formula	space group	case	method	result	measured
chalcopyrite MgSiAs₂	-	neutral Mg-on-Si antisite defect (MgSi), 32-atom supercell	LAK	largest atomic spin magnetic moment 0.150 μB	-
tetragonal Al₅Ni₂	I4/mmm	-	LDA	E_form -0.40 eV atom⁻¹	-
Pd2TeSe3	P21	sheet, 1 layer	rev-vdW-DF2	E_form -0.07 eV atom⁻¹	-
baddeleyite TiO₂ (001) surface	-	10.0 Å thin film	r²SCAN	E_surf 0.96 J/m^2	TiO2 (rutile, P42/mnm): mean surface energy 2.2 J/m² (calorimetry)
NbTiO₄	-	thin (100)-oriented layer, ~13 Å slab cut parallel to {110} of the tetragonal parent structure, with S occupying the outermost O sites	GGA-PBEsol	work function φ 5.42 eV	-
orthorhombic IrHfSi₂ (100) surface	Pmn2₁	6.1 Å thin film	GGA-PBE	E_surf 1.45 J/m^2	-
Ru9Hg3BC2	P-3m1	-	AM05	density of electronic states g(E) within roughly 0.4 eV on either side of the Fermi level 1.209 states/eV per atom; largest atomic spin magnetic moment 0.001 μB	-
NaCl-type AlAs (001) surface	-	7.9 Å thin film	r²SCAN	average nearest-neighbor distance 2.572 Å; extent of the slab's atomic coordinates along the surface normal 5.458 Å; min. internuclear distance 2.508 Å	-